We ran PET-MAD (a learned potential) on a Σ13(320) grain boundary in Cu with S in hole 1 and S for its roomy atom, in a 2-fold cell and found that its E_seg per defect is -0.727 eV and its grain-boundary free volume is 0.929 Å.

We ran DFT-r2SCAN on a (11-23) grain boundary in Ru, second form, with S in hole 2 and found that its E_seg per defect is -2.34 eV, its grain boundary formation energy is 0.717 J/m^2, its grain-boundary free volume is 0.755 Å and its GB resistance-area product (RA) is 0.9225 fΩ m².

When a (10-14) grain boundary in Ru, second form, with C in hole 2 and C for its roomy atom is calculated with PET-MAD (a learned potential), the E_seg per defect is -0.219 eV, the grain boundary formation energy is 1.34 J/m^2 and the grain-boundary free volume is 0.898 Å.

When a Σ7 (111) twist grain boundary in Cu with vacancies at both its most open site and its most crowded site is calculated with PET-MAD (a learned potential, grain ang: 16, relaxed ang: 11), the E_seg per defect is -0.357 eV, the grain boundary formation energy is 1.06 J/m^2 and the grain-boundary free volume is 0.461 Å.